Simulation summary

## gas-phase dissociation La(NMe2)2(OH)⁺ → La(NMe2)(OH)⁺ + NMe2
ωB97M-V//ωB97X-D3(BJ) results
remark: not checked against measurements
ΔE of dissociation at 0 K: 1.48 eV

## the gas-phase protolysis MoH(CH3O)Cp2 + CH3OH → Mo(CH3O)2Cp2 + H2
r2SCAN-D4//ωB97X-D3(BJ) results
remark: the same calculation in ωB97M-V missed its lab check on transition metals' reaction enthalpies
ΔH of reaction at 298 K: -0.2 kJ/mol